{"compound": "Mg2Rh", "space_group": "I4/mmm", "system": "(110) surface plane, 8.9 Å film", "method": "v2-sregTM", "remark": "doubtful", "density of states within about 0.2 eV of the Fermi level [states/eV per atom]": 0.469}
{"compound": "MoCo3", "space_group": "Pmmn", "system": "(001) surface, 8.8 Å film", "method": "GGA-PBEsol", "density of states within about 0.2 eV of the Fermi level [states/eV per atom]": 1.115, "spin polarisation near the Fermi level [%]": -33.87, "largest spin moment on one atom [μB]": 1.321}
{"compound": "IrCo4Al5", "space_group": "P4/mmm", "system": "(110) surface plane, 6.1 Å film", "method": "HSE", "density of states within about 0.2 eV of the Fermi level [states/eV per atom]": 0.379}
{"compound": "BaRhB", "space_group": "P4/nmm", "system": "(100) surface plane, 9.7 Å film", "method": "DFT-LDA", "remark": "doubtful", "density of states within about 0.2 eV of the Fermi level [states/eV per atom]": 0.624}
{"compound": "Ti2MoSb", "space_group": "P4/mmm", "system": "(110) surface, 12.0 Å film", "method": "WC", "density of states within about 0.2 eV of the Fermi level [states/eV per atom]": 0.887}
{"compound": "SrNiGa3", "space_group": "I4mm", "system": "(100) surface plane, 10.7 Å film", "method": "r²SCAN", "remark": "doubtful", "density of states within about 0.2 eV of the Fermi level [states/eV per atom]": 0.560}
{"compound": "MgRh2Zn2", "system": "(100) film, about 14 Å thick (on the ordered crystal's own axes)", "method": "r²SCAN", "density of states within about 0.2 eV of the Fermi level [states/eV per atom]": 0.410}
{"compound": "FePd3Cu", "space_group": "Cmcm", "system": "(100) surface plane, 5.8 Å film", "method": "HISS", "density of states within about 0.2 eV of the Fermi level [states/eV per atom]": 0.204, "spin polarisation near the Fermi level [%]": -14.52, "largest spin moment on one atom [μB]": 3.640}
{"compound": "Rh3Cu", "space_group": "R-3m", "system": "(10-10) surface, 7.7 Å film", "method": "r²SCAN", "density of states within about 0.2 eV of the Fermi level [states/eV per atom]": 1.381}
{"compound": "Mg4IrPdIn2", "space_group": "P-6m2", "system": "(11-20) surface, 6.9 Å film", "method": "DFT-LDA", "remark": "doubtful", "density of states within about 0.2 eV of the Fermi level [states/eV per atom]": 0.590}
{"compound": "Ni5SnAs2", "system": "film, in (001) orientation,, about 11 Å thick (on the ordered crystal's own axes)", "method": "GGA-PBEsol", "density of states within about 0.2 eV of the Fermi level [states/eV per atom]": 0.647}
{"compound": "Ta5Mo2", "space_group": "R-3m", "system": "(0001) surface, 19.5 Å film", "method": "HSE", "density of states within about 0.2 eV of the Fermi level [states/eV per atom]": 0.870}
{"compound": "Au2Al", "system": "(110) film, about 8 Å thick, with In for the outermost Al", "method": "GGA-PBEsol", "density of states within about 0.2 eV of the Fermi level [states/eV per atom]": 0.341}
{"compound": "ZrCoSi", "space_group": "P4/nmm", "method": "r²SCAN", "density of states within about 0.2 eV of the Fermi level [states/eV per atom]": 0.731}
{"compound": "Ag5Al3", "space_group": "R3m", "system": "(11-20) surface, 7.3 Å film", "method": "GGA-PBEsol", "density of states within about 0.2 eV of the Fermi level [states/eV per atom]": 0.306}
{"compound": "NbWMo2", "space_group": "Immm", "system": "(100) surface plane, 11.1 Å film", "method": "GGA-PBEsol", "density of states within about 0.2 eV of the Fermi level [states/eV per atom]": 0.958}